Calculated properties

DFT-r2SCAN run on Pd5B2 (space group C2/c), Pd(3d) photoemission peak, reference: palladium, in space group 225 finished: binding energy from the Fermi level = 336.31 eV, binding energy shift = 1.23 eV, initial state part of the shift = 0.66 eV, screening part of the shift = 0.57 eV
DFT-HSE06 run on ψ-Au3In2, In(3d5/2) photoemission peak finished: binding energy from the Fermi level = 441.51 eV
DFT-r2SCAN run on Li2Ta3N5 (space group C2/m), Ta 4f core level, reference: tantalum, in space group 229 finished: binding energy from the Fermi level = 24.00 eV, binding energy shift = 2.40 eV, initial state part of the shift = 2.23 eV, screening part of the shift = 0.17 eV
DFT-r2SCAN run on Cr2GaC (space group P63/mmc), Ga 2p core level, reference: gallium, in space group 64 finished: binding energy from the Fermi level = 1116.23 eV, binding energy shift = -0.17 eV, initial state part of the shift = -0.27 eV, screening part of the shift = 0.10 eV